DFT results

We ran TPSS on ordered Sn0.125Si0.875C (space group Cm, #8) (remark: doubtful) and found that its CBM effective mass is 0.35 mₑ.

We ran r2SCAN meta-GGA on cubic Br3CsSn and found that its CBM effective mass is 0.12 mₑ.

We ran DFT (PBEsol) on a sheet of SnGeSe4 (+2.4% biaxial strain in its plane) (remark: doubtful) and found that its CBM effective mass is 0.36 mₑ.

When Mg2O6SnTi (space group Pmm2, #25) is calculated with r2SCAN meta-GGA, the CBM effective mass is 0.49 mₑ.

We ran DFT (PBEsol) on colquiriite-type CaCrF6Li (+2.25% [1-100]/[0001] shear strain) (remark: doubtful) and found that its CBM effective mass is 6.73 mₑ.

When Hf2LaO7Y (space group Imma, #74) (-1% (100) biaxial strain) is calculated with DFT (PBEsol), the CBM effective mass is 0.67 mₑ.

We ran RPBE on ordered LiGa0.5Al0.5O2 (space group C2/m, #12) and found that its CBM effective mass is 0.44 mₑ.

When ordered ScIn0.5Ga0.5O3 (space group R3, #146) is calculated with r2SCAN meta-GGA, the CBM effective mass is 0.44 mₑ.

When Al2InN4Y (space group R3m, #160) is calculated with WC, the CBM effective mass is 0.48 mₑ.

When CSn (space group P63mc, #186) (uniaxial [1-100] strain of +3%, laterally clamped) is calculated with WC, the CBM effective mass is 0.07 mₑ.

We ran AM05 on N2SrTi (space group P4/nmm, #129) (pressurized to 20 GPa) (remark: doubtful) and found that its CBM effective mass is 0.15 mₑ.

We ran r2SCAN meta-GGA on In2O6PbZr (space group R32, #155) and found that its CBM effective mass is 0.86 mₑ.

When O5TiW (space group Pm, #6) (+2% (001) biaxial strain) is calculated with r2SCAN meta-GGA (remark: doubtful), the CBM effective mass is 0.81 mₑ.

When LiCa2LaTi4O12 (space group I4/mmm) is calculated with LAK (remark: doubtful), the CBM effective mass is 0.63 mₑ.

We ran BLYP on ordered Sn0.25Ge0.25Si0.5O2 (space group Imm2, #44) (-1% (010) biaxial strain) and found that its CBM effective mass is 0.34 mₑ.

When ordered ZnS0.25Se0.5Te0.25 (space group Amm2, #38) is calculated with DFT-LDA, the CBM effective mass is 0.10 mₑ.

We ran r2SCAN+rVV10 on CaGeLi2O4 (space group I-42m, #121) (-1.5% biaxial strain in (001), no Poisson relaxation) and found that its CBM effective mass is 0.49 mₑ.

We ran DFT (PBE) on AlCu3In2O6 (space group C2/m, #12) and found that its CBM effective mass is 0.54 mₑ.

When In4AlP5 (space group R3m) (+1.2% biaxial strain in the (10-10) plane) is calculated with DFT (PBE), the CBM effective mass is 0.06 mₑ.

When GeO6Si2 (space group C2, #5) (-3% (001) biaxial strain) is calculated with PBE+D3, the CBM effective mass is 0.52 mₑ.

When K2SeBr6 (space group Fm-3m) (+1% uniaxial strain along [110]) is calculated with rSCAN (remark: doubtful), the CBM effective mass is 0.36 mₑ.

When Al3Ga2InP6 (space group Pm, #6) is calculated with DFT (PBEsol) (remark: doubtful), the CBM effective mass is 0.40 mₑ.

When berlinite AlO4P (space group P3121, #152) (+2% biaxial strain in (0001), no Poisson relaxation) is calculated with DFT (PBE), the CBM effective mass is 0.52 mₑ.

When Br2ClCsPb (space group P4/mmm, #123) is calculated with DFT (PBE), the CBM effective mass is 0.23 mₑ.